DFT results

BaTlH (space group Cmcm, #63) by r²SCAN -> density 6.65 g/cm³, energy above competing phases 83 meV/atom, cohesive energy 2.64 eV/atom, states at Fermi level 0.40 per eV per atom
CaPb2P2 (space group P63/mmc) by r²SCAN+rVV10 -> density 5.82 g/cm³, energy above competing phases 32 meV/atom, cohesive energy 3.69 eV/atom
Lu₃Al₂F₁₅ (space group P2/c, #13) by r²SCAN -> density 4.50 g/cm³, energy above competing phases 57 meV/atom, cohesive energy 5.79 eV/atom
Rb₂Ti₆O₁₃ (space group C2/m, #12) by r²SCAN -> density 3.40 g/cm³, energy above competing phases 27 meV/atom, cohesive energy 6.33 eV/atom
Y2S3 (space group Pnma) by r²SCAN -> density 4.21 g/cm³, cohesive energy 5.81 eV/atom [measured: Y2S3 (P21/m): cohesive energy 5.91 eV per atom (heats of formation); Y2S3 (monoclinic, P21/m): density 3.86 g/cm³]
Tl6SeCl4 (space group P4/mnc) by r²SCAN+rVV10 -> density 7.47 g/cm³, energy above competing phases 13 meV/atom, cohesive energy 3.00 eV/atom
Ga₃AsO₆ (space group P3̄, #147) by r²SCAN+D4 -> density 5.56 g/cm³, energy above competing phases 28 meV/atom
AgZnPS₄ (space group I4̄, #82) by GGA-PBE -> density 3.45 g/cm³, energy above competing phases -8 meV/atom, cohesive energy 3.14 eV/atom [measured: AgZnPS4 (orthorhombic, Pna21): density 3.829 g/cm³ (calculated from X-ray cell)]
ZrCuGeSb (space group P4/nmm) by GGA-PBE -> density 7.64 g/cm³, energy above competing phases 38 meV/atom, cohesive energy 4.45 eV/atom, states at Fermi level 0.17 per eV per atom
MgPtGa2 (space group F-43m) by r²SCAN -> density 9.19 g/cm³, cohesive energy 3.59 eV/atom, states at Fermi level 0.401 per eV per atom
MgCd₂TeO₆ (space group P2₁/c, #14) by r²SCAN+rVV10 -> density 6.91 g/cm³, energy above competing phases -17 meV/atom, cohesive energy 4.13 eV/atom
NiPtIn₂Sn₂ (space group P4̄m2, #115) by r²SCAN -> density 9.56 g/cm³, energy above competing phases 9 meV/atom, cohesive energy 3.98 eV/atom, states at Fermi level 0.36 per eV per atom
Zr₂BeN (space group Cmcm, #63) by r²SCAN+rVV10 -> density 6.13 g/cm³, energy above competing phases 83 meV/atom, cohesive energy 6.22 eV/atom, states at Fermi level 0.37 per eV per atom
TlPb₂SbS₄ (space group Cm, #8) by r²SCAN -> density 6.57 g/cm³, energy above competing phases 23 meV/atom, cohesive energy 3.28 eV/atom
HfSb (space group P2₁3, #198) by r²SCAN -> density 11.29 g/cm³, energy above competing phases 12 meV/atom, cohesive energy 5.07 eV/atom, states at Fermi level 0.40 per eV per atom
RbBr₂Cl (space group Pnma, #62) by r²SCAN+rVV10 -> density 3.68 g/cm³, energy above competing phases -20 meV/atom, cohesive energy 2.47 eV/atom
NH4GaF4 (space group I-4c2) by r²SCAN -> density 3.13 g/cm³, energy above competing phases -34 meV/atom, cohesive energy 3.81 eV/atom
ScZrC₂ (space group R3̄m, #166) by r²SCAN -> density 5.13 g/cm³, energy above competing phases 138 meV/atom, cohesive energy 6.90 eV/atom, states at Fermi level 0.48 per eV per atom
Ac₃SnC (space group Pm3̄m, #221) by r²SCAN+rVV10 -> density 8.43 g/cm³, energy above competing phases 82 meV/atom, cohesive energy 4.95 eV/atom, states at Fermi level 0.50 per eV per atom
SrSiH (space group Cmcm, #63) by r²SCAN -> density 3.22 g/cm³, energy above competing phases 64 meV/atom, states at Fermi level 0.23 per eV per atom
ScFeAl5 (space group P4/mmm) by r²SCAN -> density 3.43 g/cm³, energy above competing phases 13 meV/atom, cohesive energy 4.18 eV/atom, states at Fermi level 0.30 per eV per atom
CsHg₂ScCl₆ (space group C2/m, #12) by r²SCAN+rVV10 -> density 4.90 g/cm³, cohesive energy 3.20 eV/atom
Ta8Al (space group I4/mmm) by GGA-PBE -> density 15.06 g/cm³, energy above competing phases 45 meV/atom, cohesive energy 7.65 eV/atom, states at Fermi level 1.11 per eV per atom
Ca₇Ni₂Si (space group P6̄m2, #187) by r²SCAN -> density 2.15 g/cm³, cohesive energy 3.08 eV/atom